At the DFT (PBE) level, pyrophanite (manganese titanate) in R-3, No. 148 shows a formation energy of -2.41 eV per atom. In the lab, MnTiO3 (R-3) shows a formation enthalpy of -1360.1 kJ/mol (pyrophanite, 298.15 K). According to PBE+D3, TlSe-type thallium indium diselenide has a formation energy of -0.52 eV per atom. At the LAK level, CsCl-type cesium auride shows a formation energy of -0.71 eV per atom. At the r²SCAN+U level, cubic cobalt(II,III) oxide shows a formation energy of -1.31 eV per atom. When it is measured, the formation enthalpy is -891 kJ/mol, or -1.319 eV/atom.